DFT results

AuCuAl$_2$O$_4$ in P$\bar{6}$m2 / SevenNet-l3i5 (machine-learned potential) / Hill shear modulus 65.67 GPa / polycrystalline Young's modulus (Hill) 174.6 GPa / C11 276.2 GPa / C12 97.23 GPa / C13 95.70 GPa / C33 437.0 GPa
CoPdSi in F-43m / PET-OMat-S (machine-learned potential) / bulk elastic modulus 168 GPa
Sc$_2$GeSiO$_7$ in Cm / MACE-MPA-0 (machine-learned potential) (remark: without LO-TO splitting) / highest optical phonon frequency at Γ 1013 1/cm
ordered Al$_{0.4}$Ga$_{0.6}$P in R3m / DFT-PBE / calculated lowest direct bandgap 1.862 eV
Sn$_2$Ge$_3$SSe$_4$ in Cm, (001) biaxial strain, ε = +0.5% / DFT (r2SCAN) / strain energy E$_s$ 0.354 meV/atom / mean in-plane stress σ$_∥$ (positive = tensile) 0.502 GPa
Hf4ZrS10, sheet, +3% uniaxial strain in its plane, at right angles to a shortest lattice vector / DFT (LDA) / calculated lowest direct bandgap 0.999 eV
InAlPAs in Pmm2 / HSE06@PBE / calculated bandgap energy 1.58 eV
W$_3$NbS$_4$Te$_4$ in Pm / PBE+D3(BJ) / volume per atom 21.6 Å^3/atom
NaCdP in P6$_3$mc / PET-OMAD-S+D3(BJ) (machine-learned potential) / formation energy from the elements -0.20 eV per atom
AuGaSe2 in C2/m / DFT-PBE / volume per atom 20.8 Å^3/atom
Al$_4$SbAs$_2$P in P$\bar{4}$2m, fixed Ga$_4$SbAs$_2$P cell / DFT-PBE / calculated bandgap energy 0.62 eV
HgGeBr$_6$, atomically thin sheet / DFT (r2SCAN) / nearest-neighbor distance averaged over all atoms 2.542 Å / thickness between the outermost atoms 2.965 Å / lattice parameter a 6.801 Å / mean bond length between the Hg site and its 6 nearest neighbours 2.820 Å